Simulation summary

With r2SCAN+D4, we obtain for Ga2In3P2Sb3 (R3m, rhombohedral) (+1% [0001] uniaxial strain) a strain energy E_s of 0.895 meV per atom and a uniaxial normal stress (compression negative) of 1.001 GPa.
With DFT (PBEsol), we obtain for ordered In0.25Al0.75P (Pmm2, orthorhombic) (at the lattice parameters of InAl3As4) (remark: without LO-TO splitting) a highest optical phonon frequency at Γ of 381 cm^-1.
With r2SCAN meta-GGA, we obtain for CuAgSi (F-43m, cubic) a λ of 0.431 and a mean free path l_e of conduction electrons at 300 K of 10.66 nm.
With G0W0+BSE, we obtain for SrLi2Se2 (P-3m1, trigonal) a BSE refractive index at 589 nm of 2.248.
Calculations on InB3P3Sb (P3m1, trigonal) with HSE06 hybrid DFT (remark: without LO-TO splitting) yield a highest optical phonon frequency at Γ of 741 cm^-1.
Calculations on GePb2Te3 (P-3m1, trigonal) (at 2 GPa) with HSE06 hybrid DFT yield a calculated VBM–CBM gap of 0.87 eV.
With MS-B86bl, we obtain for HfCu4Al3 (P4/mmm) a DOS near E_F (about ±0.2 eV) of 0.291 states/eV per atom.
Calculations on HfSc2MgN4 (P2/m, monoclinic) (+2% [100] uniaxial strain) with HSE06 hybrid DFT yield a calculated VBM–CBM gap of 0.69 eV.
With HSE06 hybrid DFT, we obtain for Zn4InMg3Ca2 (C222, orthorhombic) a DOS near E_F (about ±0.4 eV) of 0.432 states/eV per atom and a Γ-point frequency of the computational cell's topmost phonon branch of 264.6 cm^-1.
With r2SCAN meta-GGA, we obtain for Zn3MgS3Se (R3m, rhombohedral) a formation energy from the elements of -1.11 eV per atom.
With DFT (PBEsol), we obtain for Sc6Mg2BO (Fm-3m, cubic) (remark: doubtful) a λ of 0.648 and a mean free path l_e of conduction electrons at 300 K of 1.543 nm.
With DFT (PBEsol), we obtain for MgScTiCSn (Pmmm) a volume per atom of 16.5 Å³ per atom.
With MACE-MPA-0 (machine-learned potential), we obtain for Ta6AlGe (Pm-3) a formation energy from the elements of -0.21 eV per atom.
With r2SCAN meta-GGA, we obtain for Zr4B2SbS (P-6m2, hexagonal) a formation energy from the elements of -1.09 eV per atom.
With DFT (PBEsol), we obtain for CdY2ScN (P4/mmm) a formation energy from the elements of -0.98 eV per atom.
With HSEsol, we obtain for CaLa2Hg3 (P4/mmm) (remark: without LO-TO splitting) a highest optical phonon frequency at Γ of 158 cm^-1.